Computed values

r2SCAN+rVV10 predicts that Y/Ta co-substituted Pca2₁ Hf₀.₅Zr₀.₅O₂ (Y on 12.5% of cation sites, Ta on 12.5% of cation sites) (fully relaxed at zero stress, one Hf₁₂Zr₁₂Y₄Ta₄O₆₄ special quasirandom structure, uniform switching path that exchanges the polar and spacer layers) (remark: this method missed its lab check; another path to the same state is lower; real films switch at far lower fields) has an ideal coercive field from the steepest point of the switching energy profile, forward of 12.3 MV/cm and an E_c,int from the path's maximum slope, backward direction of 13.3 MV/cm.
r2SCAN meta-GGA gives the polar orthorhombic Pca21 phase of HfO₂ in which lanthanum replaces 6.25% of the cations, filling consecutive cation planes normal to c one at a time, and 1.56% of the oxygen atoms are removed for charge balance (Hf₃₀La₂O₆₃ simulation cell under stress-free conditions, homogeneous 180° switching through the Pbcm structure with oxygen crossing the metal-atom planes) (remark: the same calculation in r2SCAN+rVV10 missed its lab check; real films switch at far lower fields) an ideal coercive field from the steepest point of the switching energy profile, forward of 16.9 MV/cm and an E_c,int from the path's maximum slope, backward direction of 16.9 MV/cm.
r2SCAN+rVV10 predicts that polar o-Hf₀.₅Zr₀.₅O₂ with 3.12% of the cations replaced by Mn and 1.56% of the O sites left vacant as compensation (stress-free, single Zr₁₆Hf₁₅MnO₆₃ special quasirandom structure, collective polarization reversal through the nonpolar tetragonal intermediate) (remark: this method missed its lab check; real films switch at far lower fields) has an ideal coercive field from the steepest point of the switching energy profile, forward of 11.5 MV/cm and an E_c,int from the path's maximum slope, backward direction of 10.3 MV/cm.
r2SCAN+rVV10 gives polar o-HfO₂ with 3.12% of the cations replaced by Ba and 1.56% of the O sites left vacant as compensation (biaxially strained (-1%) (001) film, single Hf₃₁BaO₆₃ SQS, coherent polarization reversal, O-crossing path through Pbcm (cation planes traversed)) (remark: this method missed its lab check; real films switch at far lower fields) an ideal coercive field from the steepest point of the switching energy profile, forward of 21.3 MV/cm and an E_c,int from the path's maximum slope, backward direction of 19.5 MV/cm.
r2SCAN+rVV10 predicts that w-Al₀.₇₅Sc₀.₂₅N:Ga with Ga at 8.33% of cation sites (stress-free, single Al₃₂Sc₁₂Ga₄N₄₈ special quasirandom structure, collective polarization reversal through the hexagonal-BN-like intermediate) (remark: this method missed its lab check; real films switch at far lower fields) has an ideal coercive field from the steepest point of the switching energy profile, forward of 19.2 MV/cm and an E_c,int from the path's maximum slope, backward direction of 18.3 MV/cm.
DFT (PBEsol) predicts that w-ZnO:Ca with Ca at 8.33% of cation sites (stress-free, single Zn₄₄Ca₄O₄₈ special quasirandom structure, collective polarization reversal through the hexagonal-BN-like intermediate) (remark: the same calculation in r2SCAN+rVV10 missed its lab check; real films switch at far lower fields) has an ideal coercive field from the steepest point of the switching energy profile, forward of 16.5 MV/cm and an E_c,int from the path's maximum slope, backward direction of 16.6 MV/cm.
DFT (PBEsol) predicts that polar orthorhombic (Pca21) Hf₀.₅Zr₀.₅O₂ with Si on 3.12% of the cation sites (fully relaxed at zero stress, one Zr₁₆Hf₁₅SiO₆₄ special quasirandom structure, uniform switching path that exchanges the polar and spacer layers) (remark: the same calculation in r2SCAN+rVV10 missed its lab check; another path to the same state is lower; real films switch at far lower fields) has an ideal coercive field from the steepest point of the switching energy profile, forward of 12.5 MV/cm and an E_c,int from the path's maximum slope, backward direction of 14.0 MV/cm.
DFT-LDA predicts that polar orthorhombic (Pca21) Hf₀.₅Zr₀.₅O₂ with Ti on 6.25% of the cation sites (Hf₁₅Zr₁₅Ti₂O₆₄ SQS (one configuration), (001) film strained biaxially by -2%, collective polarization reversal, o-t-o path) (remark: the same calculation in r2SCAN+rVV10 missed its lab check; real films switch at far lower fields) has an ideal coercive field from the steepest point of the switching energy profile, forward of 14.0 MV/cm and an E_c,int from the path's maximum slope, backward direction of 15.2 MV/cm.
DFT-LDA predicts that wurtzite-structure GaN containing 16.7 at.% zinc and 16.7 at.% titanium relative to total cations (stress-free, single Ga₃₂Zn₈Ti₈N₄₈ special quasirandom structure, collective polarization reversal through the hexagonal-BN-like intermediate) (remark: the same calculation in r2SCAN+rVV10 missed its lab check; real films switch at far lower fields) has an ideal coercive field from the steepest point of the switching energy profile, forward of 27.1 MV/cm and an E_c,int from the path's maximum slope, backward direction of 27.8 MV/cm.
r2SCAN meta-GGA gives polar o-Hf₀.₅Zr₀.₅O₂ with 6.25% of the cations replaced by La and 1.56% of the O sites left vacant as compensation ((111)-oriented film at -3% epitaxial strain, biaxial, one Hf₁₅Zr₁₅La₂O₆₃ special quasirandom structure, uniform switching in which polar layers become spacers and vice versa) (remark: the same calculation in r2SCAN+rVV10 missed its lab check; real films switch at far lower fields) an ideal coercive field from the steepest point of the switching energy profile, forward of 9.6 MV/cm and an E_c,int from the path's maximum slope, backward direction of 5.2 MV/cm.
r2SCAN+rVV10 gives w-GaN:Er with Er at 8.33% of cation sites (stress-free, single Ga₄₄Er₄N₄₈ special quasirandom structure, collective polarization reversal through the hexagonal-BN-like intermediate) (remark: this method missed its lab check; real films switch at far lower fields) an ideal coercive field from the steepest point of the switching energy profile, forward of 36.1 MV/cm and an E_c,int from the path's maximum slope, backward direction of 36.1 MV/cm.
r2SCAN meta-GGA predicts that scandium-doped wurtzite GaN (33.3% of cation sites) with dopants only in alternate basal planes (stress-free conditions, Ga₃₂Sc₁₆N₄₈ computational cell, concerted polarization reversal of the whole cell via the layered hexagonal geometry) (remark: the same calculation in r2SCAN+rVV10 missed its lab check; real films switch at far lower fields) has an ideal coercive field from the steepest point of the switching energy profile, forward of 25.4 MV/cm and an E_c,int from the path's maximum slope, backward direction of 25.4 MV/cm.
DFT-LDA gives polar o-ZrO₂ with 3.12% of the cations replaced by Mg and 1.56% of the O sites left vacant as compensation (Zr₃₁MgO₆₃ SQS (one configuration), (111) film strained biaxially by -2%, collective polarization reversal, o-t-o path) (remark: the same calculation in r2SCAN+rVV10 missed its lab check; probably an upper bound; real films switch at far lower fields) an ideal coercive field from the steepest point of the switching energy profile, forward of 8.2 MV/cm and an E_c,int from the path's maximum slope, backward direction of 8.8 MV/cm.
r2SCAN+rVV10 gives the polar o-phase of HfO₂ (Pca2₁) ((111) film, biaxial strain ε = -2%, uniform switching, spacer layer becoming polar and polar layer becoming spacer) (remark: this method missed its lab check; real films switch at far lower fields) an ideal coercive field from the steepest point of the switching energy profile, forward of 15.5 MV/cm and an E_c,int from the path's maximum slope, backward direction of 15.4 MV/cm.
r2SCAN+rVV10 gives polar orthorhombic (Pca21) HfO₂ with Ti on 6.25% of the cation sites (Hf₃₀Ti₂O₆₄ SQS (one configuration), (111) film strained biaxially by +3%, collective polarization reversal, o-t-o path) (remark: this method missed its lab check; real films switch at far lower fields) an ideal coercive field from the steepest point of the switching energy profile, forward of 14.6 MV/cm and an E_c,int from the path's maximum slope, backward direction of 8.9 MV/cm.
r2SCAN+rVV10 predicts that the polar o-phase of ZrO₂ (Pca2₁) (coherent (nucleation-free) switching through Pbcm, oxygen shifting across the cation planes, (111) film, -2% biaxial strain) (remark: this method missed its lab check; real films switch at far lower fields) has an ideal coercive field from the steepest point of the switching energy profile, forward of 12.6 MV/cm and an E_c,int from the path's maximum slope, backward direction of 12.6 MV/cm.
r2SCAN+rVV10 predicts that polar orthorhombic (Pca21) ZrO₂ with Ti on 6.25% of the cation sites ((111)-oriented film at -1% epitaxial strain, biaxial, one Zr₃₀Ti₂O₆₄ special quasirandom structure, uniform switching in which polar layers become spacers and vice versa) (remark: this method missed its lab check; real films switch at far lower fields) has an ideal coercive field from the steepest point of the switching energy profile, forward of 9.5 MV/cm and an E_c,int from the path's maximum slope, backward direction of 9.5 MV/cm.
r2SCAN meta-GGA predicts that polar orthorhombic (Pca21) ZrO₂ with Ge on 6.25% of the cation sites ((111)-oriented film at +1% epitaxial strain, biaxial, one Zr₃₀Ge₂O₆₄ special quasirandom structure, uniform switching in which polar layers become spacers and vice versa) (remark: the same calculation in r2SCAN+rVV10 missed its lab check; real films switch at far lower fields) has an ideal coercive field from the steepest point of the switching energy profile, forward of 5.4 MV/cm and an E_c,int from the path's maximum slope, backward direction of 5.4 MV/cm.
r2SCAN meta-GGA predicts that polar o-Hf₀.₅Zr₀.₅O₂ with 3.12% of the cations replaced by Ca and 1.56% of the O sites left vacant as compensation (biaxially strained (-2%) (001) film, single Zr₁₆Hf₁₅CaO₆₃ SQS, coherent polarization reversal, O-crossing path through Pbcm (cation planes traversed)) (remark: the same calculation in r2SCAN+rVV10 missed its lab check; real films switch at far lower fields) has an ideal coercive field from the steepest point of the switching energy profile, forward of 19.8 MV/cm and an E_c,int from the path's maximum slope, backward direction of 20.1 MV/cm.
DFT (PBEsol) predicts that polar o-HfO₂ with 6.25% of the cations replaced by Sc and 1.56% of the O sites left vacant as compensation (Hf₃₀Sc₂O₆₃ SQS (one configuration), (001) film strained biaxially by -3%, collective polarization reversal, o-t-o path) (remark: the same calculation in r2SCAN+rVV10 missed its lab check; real films switch at far lower fields) has an ideal coercive field from the steepest point of the switching energy profile, forward of 15.0 MV/cm and an E_c,int from the path's maximum slope, backward direction of 14.6 MV/cm.
DFT-LDA gives polar orthorhombic (Pca21) ZrO₂ with Ce on 6.25% of the cation sites (biaxially strained (0%) (001) film, single Zr₃₀Ce₂O₆₄ SQS, coherent polarization reversal, O-crossing path through Pbcm (cation planes traversed)) (remark: the same calculation in r2SCAN+rVV10 missed its lab check; real films switch at far lower fields) an ideal coercive field from the steepest point of the switching energy profile, forward of 14.2 MV/cm and an E_c,int from the path's maximum slope, backward direction of 14.2 MV/cm.
DFT (PBEsol) gives La/Ta co-substituted Pca2₁ HfO₂ (La on 12.5% of cation sites, Ta on 12.5% of cation sites) (no applied stress, one quasirandom Hf₂₄La₄Ta₄O₆₄ supercell, single-domain homogeneous reversal, Pbcm-mediated, O crossing from one side of the cation planes to the other) (remark: the same calculation in r2SCAN+rVV10 missed its lab check; the polar phase is strongly distorted; real films switch at far lower fields) an ideal coercive field from the steepest point of the switching energy profile, forward of 13.2 MV/cm and an E_c,int from the path's maximum slope, backward direction of 16.6 MV/cm.
DFT-LDA predicts that Ca-doped polar orthorhombic (Pca2_1) Hf₀.₅Zr₀.₅O₂ with Ca on 3.12% of cation sites, compensating vacancies on 1.56% and uncompensated vacancies on 1.56% of the O sites (fully relaxed at zero stress, one Zr₁₆Hf₁₅CaO₆₂ special quasirandom structure, uniform switching path that exchanges the polar and spacer layers) (remark: the same calculation in r2SCAN+rVV10 missed its lab check; real films switch at far lower fields) has an ideal coercive field from the steepest point of the switching energy profile, forward of 7.8 MV/cm and an E_c,int from the path's maximum slope, backward direction of 7.8 MV/cm.
r2SCAN meta-GGA predicts that polar o-HfO₂ with 6.25% of the cations replaced by Al and 1.56% of the O sites left vacant as compensation ((111)-oriented film at -1% epitaxial strain, biaxial, one Hf₃₀Al₂O₆₃ special quasirandom structure, uniform switching in which polar layers become spacers and vice versa) (remark: the same calculation in r2SCAN+rVV10 missed its lab check; another path to the same state is lower; real films switch at far lower fields) has an ideal coercive field from the steepest point of the switching energy profile, forward of 8.5 MV/cm and an E_c,int from the path's maximum slope, backward direction of 6.4 MV/cm.
DFT (PBEsol) gives wurtzite Zn0.67Mg0.33O with Y on 8.33% of the cation sites and compensating vacancies on 4.17% of the cation sites (stress-free, one quasi-random Zn26Mg16Y4O48 cell, uniform polarization reversal through the layered hexagonal structure) (remark: the same calculation in r2SCAN+rVV10 missed its lab check; includes an atom's hop to another site; real films switch at far lower fields) an ideal coercive field from the steepest point of the switching energy profile, forward of 10.3 MV/cm and an E_c,int from the path's maximum slope, backward direction of 9.5 MV/cm.
r2SCAN+rVV10 gives polar o-Hf₀.₅Zr₀.₅O₂ with 6.25% of the cations replaced by Al and 1.56% of the O sites left vacant as compensation (biaxially strained (+1%) (111) film, single Hf₁₅Zr₁₅Al₂O₆₃ SQS, coherent polarization reversal, O-crossing path through Pbcm (cation planes traversed)) (remark: this method missed its lab check; real films switch at far lower fields) an ideal coercive field from the steepest point of the switching energy profile, forward of 16.9 MV/cm and an E_c,int from the path's maximum slope, backward direction of 15.5 MV/cm.
r2SCAN+rVV10 predicts that w-AlN:Sc with Sc at 29.2% of cation sites (stress-free, single Al₃₄Sc₁₄N₄₈ special quasirandom structure, collective polarization reversal through the hexagonal-BN-like intermediate) (remark: this method missed its lab check; real films switch at far lower fields) has an ideal coercive field from the steepest point of the switching energy profile, forward of 15.3 MV/cm and an E_c,int from the path's maximum slope, backward direction of 15.1 MV/cm.
DFT-LDA predicts that Lu/Ta co-substituted Pca2₁ Hf₀.₅Zr₀.₅O₂ (Lu on 6.25% of cation sites, Ta on 6.25% of cation sites) (fully relaxed at zero stress, one Hf₁₄Zr₁₄Lu₂Ta₂O₆₄ special quasirandom structure, uniform switching path that exchanges the polar and spacer layers) (remark: the same calculation in r2SCAN+rVV10 missed its lab check; another path to the same state is lower; real films switch at far lower fields) has an ideal coercive field from the steepest point of the switching energy profile, forward of 19.5 MV/cm and an E_c,int from the path's maximum slope, backward direction of 19.4 MV/cm.
DFT-LDA predicts that polar orthorhombic Hf₀.₅Zr₀.₅O₂ (S.G. 29, Pca21), 1.56% O site vacancies, uncompensated ((001)-oriented film at -2% epitaxial strain, biaxial, one Hf₁₆Zr₁₆O₆₃ special quasirandom structure, uniform switching in which polar layers become spacers and vice versa) (remark: the same calculation in r2SCAN+rVV10 missed its lab check; real films switch at far lower fields) has an ideal coercive field from the steepest point of the switching energy profile, forward of 14.3 MV/cm and an E_c,int from the path's maximum slope, backward direction of 12.5 MV/cm.
DFT (PBEsol) gives polar orthorhombic (Pca21) HfO2 with Gd on 6.25% of the cation sites and Nb on 6.25% of the cation sites (stress-free, one quasi-random Hf28Gd2Nb2O64 cell, uniform polarization reversal with the polar and spacer layers swapping roles) (remark: the same calculation in r2SCAN+rVV10 missed its lab check; another path to the same state is lower; real films switch at far lower fields) an ideal coercive field from the steepest point of the switching energy profile, forward of 13.8 MV/cm and an E_c,int from the path's maximum slope, backward direction of 14.3 MV/cm.
DFT-LDA gives La–Al co-doped polar o-phase HfO₂ (Pca2_1) with La on 3.12% and Al on 3.12% of cation sites, compensated by vacancies on 1.56% of O sites (fully relaxed at zero stress, one Hf₃₀LaAlO₆₃ special quasirandom structure, uniform switching path that exchanges the polar and spacer layers) (remark: the same calculation in r2SCAN+rVV10 missed its lab check; another path to the same state is lower; real films switch at far lower fields) an ideal coercive field from the steepest point of the switching energy profile, forward of 17.0 MV/cm and an E_c,int from the path's maximum slope, backward direction of 18.1 MV/cm.
r2SCAN meta-GGA gives polar orthorhombic (Pca21) ZrO2 with Lu on 12.5% of the cation sites and Nb on 12.5% of the cation sites (stress-free, one quasi-random Zr24Lu4Nb4O64 cell, uniform polarization reversal with the polar and spacer layers swapping roles) (remark: the same calculation in r2SCAN+rVV10 missed its lab check; another path to the same state is lower; real films switch at far lower fields) an ideal coercive field from the steepest point of the switching energy profile, forward of 9.3 MV/cm and an E_c,int from the path's maximum slope, backward direction of 10.2 MV/cm.